Computed values

When triclinic C6H7ClN2O2 in P-1 is calculated with r2SCAN+rVV10 shifted to the HSE06 gap, the threshold energy for direct absorption of 1 per micrometer is 4.12 eV, the calculated excess of the optical onset over the energy gap is 0.11 eV, the threshold energy for direct absorption of 10 per micrometer is 4.15 eV, the direct-transition absorption coefficient α(589 nm) is 0.00 per μm and the ideal solar cell efficiency for a 0.5 μm thick absorber with direct absorption only is 0.0 %.

When NaSn(HPO4)F in Pnma is calculated with r2SCAN+rVV10 shifted to the HSE06 gap, the threshold energy for direct absorption of 1 per micrometer is 5.21 eV, the calculated excess of the optical onset over the energy gap is 0.68 eV, the threshold energy for direct absorption of 10 per micrometer is 5.36 eV, the direct-transition absorption coefficient α(589 nm) is 0.00 per μm and the ideal solar cell efficiency for a 0.5 μm thick absorber with direct absorption only is 0.0 %.

When trigonal K3O8Si2U in P-3m1 is calculated with r2SCAN+U shifted to the HSE06 gap, the threshold energy for direct absorption of 1 per micrometer is 4.13 eV, the calculated excess of the optical onset over the energy gap is 0.13 eV, the threshold energy for direct absorption of 10 per micrometer is 4.22 eV, the direct-transition absorption coefficient α(589 nm) is 0.00 per μm and the ideal solar cell efficiency for a 0.5 μm thick absorber with direct absorption only is 0.0 %.

We ran r2SCAN shifted to the HSE06 gap on monoclinic Ca5MnS6 in C2/m and found that its threshold energy for direct absorption of 1 per micrometer is 4.04 eV, its calculated excess of the optical onset over the energy gap is 0.72 eV, its threshold energy for direct absorption of 10 per micrometer is 4.63 eV, its direct-transition absorption coefficient α(589 nm) is 0.00 per μm and its ideal solar cell efficiency for a 0.5 μm thick absorber with direct absorption only is 0.4 %.

When tetragonal F6NaRbZn2 in P4/mmm is calculated with r2SCAN shifted to the HSE06 gap, the threshold energy for direct absorption of 1 per micrometer is 8.21 eV, the calculated excess of the optical onset over the energy gap is 2.12 eV, the threshold energy for direct absorption of 10 per micrometer is 8.38 eV, the direct-transition absorption coefficient α(589 nm) is 0.00 per μm and the ideal solar cell efficiency for a 0.5 μm thick absorber with direct absorption only is 0.0 %.

When KLiMgS2 in I-4m2 is calculated with r2SCAN shifted to the HSE06 gap, the threshold energy for direct absorption of 1 per micrometer is 4.45 eV, the calculated excess of the optical onset over the energy gap is 0.28 eV, the threshold energy for direct absorption of 10 per micrometer is 5.29 eV, the direct-transition absorption coefficient α(589 nm) is 0.00 per μm and the ideal solar cell efficiency for a 0.5 μm thick absorber with direct absorption only is 0.0 %.

When trigonal Cs3O8P2Pr in P-3m1 is calculated with r2SCAN shifted to the HSE06 gap (remark: 4f levels left out), the threshold energy for direct absorption of 1 per micrometer is 6.41 eV, the calculated excess of the optical onset over the energy gap is 0.11 eV, the threshold energy for direct absorption of 10 per micrometer is 6.89 eV, the direct-transition absorption coefficient α(589 nm) is 0.00 per μm and the ideal solar cell efficiency for a 0.5 μm thick absorber with direct absorption only is 0.0 %.

We ran r2SCAN shifted to the HSE06 gap on grandidierite Al3BMgO9Si and found that its threshold energy for direct absorption of 1 per micrometer is 7.47 eV, its calculated excess of the optical onset over the energy gap is 0.72 eV, its threshold energy for direct absorption of 10 per micrometer is 8.46 eV, its direct-transition absorption coefficient α(589 nm) is 0.00 per μm and its ideal solar cell efficiency for a 0.5 μm thick absorber with direct absorption only is 0.0 %.

We ran r2SCAN shifted to the HSE06 gap on trigonal BaH9Mg2Rb3 in P-3m1 and found that its threshold energy for direct absorption of 1 per micrometer is 3.59 eV, its calculated excess of the optical onset over the energy gap is 0.20 eV, its threshold energy for direct absorption of 10 per micrometer is 4.49 eV, its direct-transition absorption coefficient α(589 nm) is 0.00 per μm and its ideal solar cell efficiency for a 0.5 μm thick absorber with direct absorption only is 1.1 %.

When Ra3Ta2O8 in R-3m is calculated with r2SCAN shifted to the HSE06 gap, the threshold energy for direct absorption of 1 per micrometer is 6.00 eV, the calculated excess of the optical onset over the energy gap is 0.30 eV, the threshold energy for direct absorption of 10 per micrometer is 6.83 eV, the direct-transition absorption coefficient α(589 nm) is 0.00 per μm and the ideal solar cell efficiency for a 0.5 μm thick absorber with direct absorption only is 0.0 %.

We ran r2SCAN+U shifted to the HSE06 gap on bustamite-type CaFeO6Si2 and found that its threshold energy for direct absorption of 1 per micrometer is 4.88 eV, its calculated excess of the optical onset over the energy gap is 1.25 eV, its threshold energy for direct absorption of 10 per micrometer is 6.89 eV, its direct-transition absorption coefficient α(589 nm) is 0.00 per μm and its ideal solar cell efficiency for a 0.5 μm thick absorber with direct absorption only is 0.0 %.

We ran r2SCAN+rVV10 shifted to the HSE06 gap on C15H9Br3N2O4S in P-1 and found that its threshold energy for direct absorption of 1 per micrometer is 3.42 eV, its calculated excess of the optical onset over the energy gap is 0.01 eV, its threshold energy for direct absorption of 10 per micrometer is 3.46 eV, its direct-transition absorption coefficient α(589 nm) is 0.00 per μm and its ideal solar cell efficiency for a 0.5 μm thick absorber with direct absorption only is 1.6 %.

When orthorhombic Ga2O8SbTa in Cmmm is calculated with r2SCAN shifted to the HSE06 gap, the threshold energy for direct absorption of 1 per micrometer is 4.25 eV, the calculated excess of the optical onset over the energy gap is 0.76 eV, the threshold energy for direct absorption of 10 per micrometer is 5.47 eV, the direct-transition absorption coefficient α(589 nm) is 0.00 per μm and the ideal solar cell efficiency for a 0.5 μm thick absorber with direct absorption only is 0.0 %.

When rhombohedral BN4PSi in R3 is calculated with r2SCAN shifted to the HSE06 gap, the threshold energy for direct absorption of 1 per micrometer is 6.08 eV, the calculated excess of the optical onset over the energy gap is 0.43 eV, the threshold energy for direct absorption of 10 per micrometer is 6.09 eV, the direct-transition absorption coefficient α(589 nm) is 0.00 per μm and the ideal solar cell efficiency for a 0.5 μm thick absorber with direct absorption only is 0.0 %.

We ran r2SCAN shifted to the HSE06 gap on tetragonal K2N4WZr in I-4 and found that its threshold energy for direct absorption of 1 per micrometer is 3.56 eV, its calculated excess of the optical onset over the energy gap is 0.05 eV, its threshold energy for direct absorption of 10 per micrometer is 3.76 eV, its direct-transition absorption coefficient α(589 nm) is 0.00 per μm and its ideal solar cell efficiency for a 0.5 μm thick absorber with direct absorption only is 1.0 %.

When tetragonal KTaF6 (potassium hexafluorotantalate) in P42/mcm is calculated with r2SCAN shifted to the HSE06 gap, the threshold energy for direct absorption of 1 per micrometer is 8.71 eV, the calculated excess of the optical onset over the energy gap is 0.08 eV, the threshold energy for direct absorption of 10 per micrometer is 8.91 eV, the direct-transition absorption coefficient α(589 nm) is 0.00 per μm and the ideal solar cell efficiency for a 0.5 μm thick absorber with direct absorption only is 0.0 %.

When triclinic C10H8O4N6 in P-1 is calculated with r2SCAN+rVV10 shifted to the HSE06 gap, the threshold energy for direct absorption of 1 per micrometer is 3.71 eV, the calculated excess of the optical onset over the energy gap is 0.00 eV, the threshold energy for direct absorption of 10 per micrometer is 3.75 eV, the direct-transition absorption coefficient α(589 nm) is 0.00 per μm and the ideal solar cell efficiency for a 0.5 μm thick absorber with direct absorption only is 0.5 %.

We ran r2SCAN+rVV10 shifted to the HSE06 gap on tetragonal Br8N4P4 in P42/n and found that its threshold energy for direct absorption of 1 per micrometer is 4.74 eV, its calculated excess of the optical onset over the energy gap is 0.35 eV, its threshold energy for direct absorption of 10 per micrometer is 5.28 eV, its direct-transition absorption coefficient α(589 nm) is 0.00 per μm and its ideal solar cell efficiency for a 0.5 μm thick absorber with direct absorption only is 0.0 %.

When monoclinic LaMgMnO6Sn in Pc is calculated with r2SCAN+U shifted to the HSE06 gap, the threshold energy for direct absorption of 1 per micrometer is 3.95 eV, the calculated excess of the optical onset over the energy gap is 0.95 eV, the threshold energy for direct absorption of 10 per micrometer is 4.27 eV, the direct-transition absorption coefficient α(589 nm) is 0.00 per μm and the ideal solar cell efficiency for a 0.5 μm thick absorber with direct absorption only is 1.1 %.

When FrAlTe2 in C2/c is calculated with r2SCAN+rVV10 shifted to the HSE06 gap, the threshold energy for direct absorption of 1 per micrometer is 3.20 eV, the calculated excess of the optical onset over the energy gap is 0.50 eV, the threshold energy for direct absorption of 10 per micrometer is 3.82 eV, the direct-transition absorption coefficient α(589 nm) is 0.00 per μm and the ideal solar cell efficiency for a 0.5 μm thick absorber with direct absorption only is 2.7 %.

We ran r2SCAN+rVV10 shifted to the HSE06 gap on monoclinic (C10H10N2I)(PF6) in C2/m and found that its threshold energy for direct absorption of 1 per micrometer is 4.67 eV, its calculated excess of the optical onset over the energy gap is 0.00 eV, its threshold energy for direct absorption of 10 per micrometer is 4.70 eV, its direct-transition absorption coefficient α(589 nm) is 0.00 per μm and its ideal solar cell efficiency for a 0.5 μm thick absorber with direct absorption only is 0.0 %.

We ran r2SCAN+U+rVV10 shifted to the HSE06 gap on orthorhombic CoMoO6Po in P21212 and found that its threshold energy for direct absorption of 1 per micrometer is 3.30 eV, its calculated excess of the optical onset over the energy gap is 0.27 eV, its threshold energy for direct absorption of 10 per micrometer is 3.99 eV, its direct-transition absorption coefficient α(589 nm) is 0.00 per μm and its ideal solar cell efficiency for a 0.5 μm thick absorber with direct absorption only is 2.1 %.

We ran r2SCAN shifted to the HSE06 gap on orthorhombic AlBa4NbO8 in Cmmm and found that its threshold energy for direct absorption of 1 per micrometer is 4.38 eV, its calculated excess of the optical onset over the energy gap is 0.25 eV, its threshold energy for direct absorption of 10 per micrometer is 4.75 eV, its direct-transition absorption coefficient α(589 nm) is 0.00 per μm and its ideal solar cell efficiency for a 0.5 μm thick absorber with direct absorption only is 0.0 %.

We ran r2SCAN+rVV10 shifted to the HSE06 gap on trigonal Cl6NaSnTb in P-31c (remark: 4f levels left out) and found that its threshold energy for direct absorption of 1 per micrometer is 4.40 eV, its calculated excess of the optical onset over the energy gap is 0.29 eV, its threshold energy for direct absorption of 10 per micrometer is 4.57 eV, its direct-transition absorption coefficient α(589 nm) is 0.00 per μm and its ideal solar cell efficiency for a 0.5 μm thick absorber with direct absorption only is 0.0 %.

We ran r2SCAN+U shifted to the HSE06 gap on NiP4O11 in P-1 and found that its threshold energy for direct absorption of 1 per micrometer is 6.31 eV, its calculated excess of the optical onset over the energy gap is 0.44 eV, its threshold energy for direct absorption of 10 per micrometer is 8.71 eV, its direct-transition absorption coefficient α(589 nm) is 0.00 per μm and its ideal solar cell efficiency for a 0.5 μm thick absorber with direct absorption only is 0.0 %.

When orthorhombic O5RaV2 in Pmmn is calculated with r2SCAN+U shifted to the HSE06 gap, the threshold energy for direct absorption of 1 per micrometer is 3.49 eV, the calculated excess of the optical onset over the energy gap is 0.12 eV, the threshold energy for direct absorption of 10 per micrometer is 4.10 eV, the direct-transition absorption coefficient α(589 nm) is 0.00 per μm and the ideal solar cell efficiency for a 0.5 μm thick absorber with direct absorption only is 1.3 %.

When triclinic C9H10ClNO2 in P-1 is calculated with r2SCAN+rVV10 shifted to the HSE06 gap, the threshold energy for direct absorption of 1 per micrometer is 3.00 eV, the calculated excess of the optical onset over the energy gap is 0.06 eV, the threshold energy for direct absorption of 10 per micrometer is 3.27 eV, the direct-transition absorption coefficient α(589 nm) is 0.00 per μm and the ideal solar cell efficiency for a 0.5 μm thick absorber with direct absorption only is 4.1 %.

We ran r2SCAN shifted to the HSE06 gap on δ-lithium aluminate and found that its threshold energy for direct absorption of 1 per micrometer is 8.32 eV, its calculated excess of the optical onset over the energy gap is 0.22 eV, its threshold energy for direct absorption of 10 per micrometer is 8.76 eV, its direct-transition absorption coefficient α(589 nm) is 0.00 per μm and its ideal solar cell efficiency for a 0.5 μm thick absorber with direct absorption only is 0.0 %.

When C5H8N4O4 in Cc is calculated with r2SCAN+rVV10 shifted to the HSE06 gap, the threshold energy for direct absorption of 1 per micrometer is 5.36 eV, the calculated excess of the optical onset over the energy gap is 0.44 eV, the threshold energy for direct absorption of 10 per micrometer is 5.81 eV, the direct-transition absorption coefficient α(589 nm) is 0.00 per μm and the ideal solar cell efficiency for a 0.5 μm thick absorber with direct absorption only is 0.0 %.

We ran r2SCAN+rVV10 shifted to the HSE06 gap on tetragonal phosphorus pentachloride and found that its threshold energy for direct absorption of 1 per micrometer is 4.00 eV, its calculated excess of the optical onset over the energy gap is 0.83 eV, its threshold energy for direct absorption of 10 per micrometer is 4.14 eV, its direct-transition absorption coefficient α(589 nm) is 0.00 per μm and its ideal solar cell efficiency for a 0.5 μm thick absorber with direct absorption only is 0.7 %.

When orthorhombic H7OsRb3 in Fmm2 is calculated with r2SCAN shifted to the HSE06 gap, the threshold energy for direct absorption of 1 per micrometer is 4.21 eV, the calculated excess of the optical onset over the energy gap is 0.34 eV, the threshold energy for direct absorption of 10 per micrometer is 4.93 eV, the direct-transition absorption coefficient α(589 nm) is 0.00 per μm and the ideal solar cell efficiency for a 0.5 μm thick absorber with direct absorption only is 0.0 %.

When monoclinic NH4NaPO3F·H2O in Pc is calculated with r2SCAN+rVV10 shifted to the HSE06 gap, the threshold energy for direct absorption of 1 per micrometer is 7.72 eV, the calculated excess of the optical onset over the energy gap is 0.81 eV, the threshold energy for direct absorption of 10 per micrometer is 8.77 eV, the direct-transition absorption coefficient α(589 nm) is 0.00 per μm and the ideal solar cell efficiency for a 0.5 μm thick absorber with direct absorption only is 0.0 %.